We ran PBEsol on orthorhombic Rb2CaMgSb2 [#46] (remark: doubtful) and found that its harmonic average of the effective mass of holes over crystal directions is 1.521 m_e. We ran PBEsol on B6NP4As [P3m1] and found that its heat of formation is -0.2 eV per atom. We ran r2SCAN on orthorhombic Ti2TaAlIr4Ru8 [#42] and found that its cell volume per atom is 14 Å^3/atom. We ran SevenNet-l3i5 (machine-learned potential) on tetragonal MoNi9As2 [#123] (+1.2% biaxial strain in the (110) plane) and found that its E_strain is 2.731 meV/atom and its mean in-plane normal stress in the tension-positive convention is 3.130 GPa.